Computed values

compound  space group  system  functional  remark  result
tetragonal FeCo$_{5}$Ni$_{2}$  No. 139  -  MACE-MPA-0 (machine-learned potential)  -  elastic stiffness constant C$_{44}$ 127.4 GPa; VRH Poisson's ratio 0.295; polycrystalline longitudinal elastic wave velocity v$_{l}$ 5.871 km/s; shear sound speed (polycrystalline) 3.168 km/s; Debye temperature (elastic) 472.6 K
tetragonal Pd$_{9}$NiSn$_{2}$  No. 123  aluminum atom occupying a tin lattice site (AlSn), 1 of 4 replaced  MACE-MPA-0 (machine-learned potential)  -  substitutional energy -0.40 eV
RuBi2  Pnnm  -  SOGGA  -  volume per atom 23.2 Å3/atom
Y4PtAl3  Pmm2  Cu substituting for Pt, 1 in 4  rev-vdW-DF2  -  D(E) averaged from about 0.4 eV below to about 0.4 eV above E$_{F}$ 0.903 states/eV per atom
tetragonal MgC$_{2}$(1 1 0)  No. 136  slab thickness = 13.9 Å  LDA  doubtful: it includes the strain energy of another functional's geometry  E$_{surf}$ 0.93 J/m2
Ti4W  P21/m  -  PBEsol  -  D(E) averaged from about 0.2 eV below to about 0.2 eV above E$_{F}$ 1.561 states/eV per atom
trigonal Y$_{6}$PdBi$_{2}$  No. 157  neutral interstitial bismuth (Bi$_\text{i}$), 27-atom simulation cell  r2SCAN-L  doubtful: a label or description may not fit the structure that was computed  D(E) averaged from about 0.4 eV below to about 0.4 eV above E$_{F}$ 1.077 states/eV per atom
ZrSnSe4  P21/m  -  HSE06+D3  -  mean interlayer d-spacing 6.364 angstrom
NiFe  -  (110) film, about 10 Å thick ({110} on the underlying cubic axes)  HSE12s  -  D(E) averaged from about 0.2 eV below to about 0.2 eV above E$_{F}$ 0.231 states/eV per atom; degree of spin polarisation around E$_{F}$ 5.89 %; largest on-site spin moment 3.405 Bohr magnetons
rhombohedral Sn$_{4}$Bi$_{2}$P  No. 166  -  vdW-DF-cx  -  D(E) averaged from about 0.2 eV below to about 0.2 eV above E$_{F}$ 0.461 states/eV per atom; G$_{VRH}$ 20.83 GPa; Young's modulus E in the Hill approximation 54.45 GPa; elastic stiffness constant C$_{11}$ 80.79 GPa; elastic stiffness constant C$_{12}$ 35.99 GPa; elastic stiffness constant C$_{13}$ 33.88 GPa
monoclinic SrAgCrSe$_{3}$  No. 11  -  PET-OMat-S (machine-learned potential)  -  B$_{0}$ 49 GPa
SrMgPdGe2  I-4m2  (100) surface, 8.6 Å film  HSE12s  -  theoretical band gap 0.00 eV
orthorhombic BiInSe$_{3}$(0 0 1)  No. 62  slab thickness = 13.5 Å  HSE03+SOC  doubtful: it includes the strain energy of another functional's geometry  E$_{surf}$ 0.05 J/m2
monoclinic MgMnBi$_{2}$S$_{4}$Cl$_{2}$(0 1 0)  No. 12  slab thickness = 3.8 Å  r2SCAN+rVV10  not the ground state  largest on-site spin moment 4.452 Bohr magnetons
orthorhombic Pd$_{2}$Ni$_{3}$PtSi$_{4}$  No. 38  -  LDA  doubtful: it includes the strain energy of another functional's geometry  mixing enthalpy with respect to P4/mbm PdNi$_{2}$Si$_{2}$ and P4/mbm PdPt$_{2}$Si$_{2}$ 21.04 meV per atom
orthorhombic Pt$_{4}$TiSi$_{3}$  No. 35  -  HSE06  doubtful: it includes the strain energy of another functional's geometry  E$_{form}$ -0.71 eV atom⁻¹